According to r2SCAN+D4, LiOH·H2O [Pm] (species: H2O, start: crystal) has a first-step weight loss due to H2O release of 42.9 %.